DFT results

Formula; Symmetry; System; Functional; Remark; Result
monoclinic HfO2; P21/c; Nb on Hf's site next to S on O's site, charge +1, on the O site with 3 Hf at 2.04 to 2.14 Å; r²SCAN; -; Q_O (Bader, single atom at r = 4.9 Å from the defect centre) -1.34 e
amorphous In-Ga oxide (In:Ga = 1:5); -; "Ga atom (bonded to 4 O and 1 H; to 4 O without the defect; 1.82 Å from the defect) at an O vacancy with two H 3.9 and 4.1 Å away (charge 0; as two H on metals; the missing O was bonded to 3 Ga; the metals nearest to the vacant site are Ga at 2.1 Å, Ga at 2.1 Å, Ga at 2.8 Å, Ga at 2.9 Å and Ga at 2.9 Å)"; r²SCAN; "such values missed their lab check; a learned potential made the glass; includes a lasting rearrangement of the glass"; "⁷¹Ga QCC (C_Q) -20.9 MHz; EFG asymmetry parameter η 0.56"
wurtzite GaN; -; B_{Ga}–Mn_{Ga} pair, charge +2, spin 1, about Cs symmetry, nucleus: N with 1 Mn at 1.69 Å and 2 Ga at 2.00 Å, 1.69 Å from the atom with the most spin; HSE06; -; "nitrogen-14 hyperfine interaction tensor eigenvalue closest to zero -0.89 MHz; ¹⁴N HFC principal value Aii (second largest in magnitude) -3.46 MHz; ¹⁴N HFC tensor principal value of greatest magnitude -7.85 MHz; core contribution to A_iso(¹⁴N) 2.75 MHz"
ZnO(10-10) (wurtzite), fluorinated, 11.9 F per square nanometre; -; "C atom (in C2H6In; bonded to 3 H and In; C-In 2.15 Å) of reacted InMe3 (split into C2H6In (on F and O) and CH3 (on Zn)), coverage 0.75 per nm²"; PBEsol ΔSCF on r2SCAN+rVV10 geometries; "its lab check passed, but had no case like this; the surface is metastable, as it has a lower form; other products may be lower"; BE(C 1s) relative to E_vac of the surface prior to adsorption (single-line experimental calibration) 290.05 eV
unpassivated hexagonal La2O3(0001); -; "etch step *La + *OH + HF(g) → *La-F + H2O(g) (HF turning OH into H2O; once the site has reacted with 1 HF), 1.20 nm² cell"; r2SCAN+rVV10; -; bond length d_La–F in the product for the bond formed in the reaction 2.72 Å
bond scission in adsorbed CH2CHNH2 yielding CHCHNH2* + H* on the Ni/Si termination of NiSi(010) (Miller indices for b < a < c); -; -; RPBE//rev-vdW-DF2; -; "ETS − EIS, with the adsorbed reactant as initial state 1.58 eV; ETS − E(gas-phase reactant) 0.23 eV"
4H-CSi; P6_3mc; Be_{Si}–F_{C} pair, in its lowest form at each charge; r²SCAN; not checked against measurements; "transition level (+/-) above Ev 1.56 eV; pressure coefficient of the (+1/-1) transition level relative to the valence band maximum 2 meV/GPa; pressure coefficient of EC − ε(+1/-1) 0 meV/GPa"
Zr monomer at an A step (square microfacet) on Os(0001); -; -; transition-state theory on PBEsol with r2SCAN+rVV10's prefactor; the same calculation in r2SCAN+rVV10 missed its lab check on barriers; "k_terrace per path for hopping (T = 25 °C) 800000 s⁻¹; k_terrace per path for hopping (T = 100 °C) 1.6e+07 s⁻¹; k_terrace per path for hopping (T = 250 °C) 5e+08 s⁻¹; k_terrace per path for hopping (T = 400 °C) 3.4e+09 s⁻¹"